{"formula": "RbPbSbBr2Cl4", "sg": "C2", "xc": "vdW-DF3-opt1", "formation energy [eV/atom]": -1.33}
{"formula": "Sr2GeO4 (strontium orthogermanate)", "sg": "I4/mmm", "xc": "WC", "computed lowest direct band-gap energy E_dir [eV]": 3.200}
{"formula": "CV2", "sg": "P-3m1", "case": "+5.4% shear deformation between [0001] and [1-100]", "xc": "DFT-PBEsol", "electronic DOS in a window of about ±0.2 eV centered on the Fermi energy [states/eV per atom]": 0.546, "average Fermi velocity [10⁵ m/s]": 2.735, "strain energy [meV atom⁻¹]": 0.742, "shearing stress [GPa]": 0.062}
{"formula": "TiSiO4 (titanium orthosilicate)", "sg": "Cmmm", "case": "P = 20 GPa", "xc": "DFT-r2SCAN", "maximum first-shell bond length around silicon [Å]": 1.780, "(V − V_0)/V_0 [%]": -6.246}
{"formula": "ScGaN2", "sg": "P4/nmm", "xc": "B1WC", "computed lowest direct band-gap energy E_dir [eV]": 1.471}
{"formula": "Zr4MgSn", "sg": "I422", "case": "in the Zr4AlSn lattice", "xc": "SCAN", "electronic DOS in a window of about ±0.2 eV centered on the Fermi energy [states/eV per atom]": 0.928}
{"formula": "KHg2InSe4", "sg": "I222", "xc": "DFT-r2SCAN", "maximum first-shell bond length around selenium [Å]": 2.612}
{"formula": "Al2PAs", "sg": "P3m1", "case": "-1.2% biaxial strain parallel to (0001)", "xc": "DFT-r2SCAN", "lattice strain perpendicular to the (0001) planes [%]": 0.551}